DFT (r2SCAN) predicts that Ti6Bi2As [P-62m] has a width of hyperbolic range of 0.00 eV and a mean interband ε2 from 800 to 2500 nm of 39.
DFT (r2SCAN) gives orthorhombic CaRh₂Al₃ [Cmcm] a width of hyperbolic range of 0.00 eV and a mean interband ε2 from 800 to 2500 nm of 40.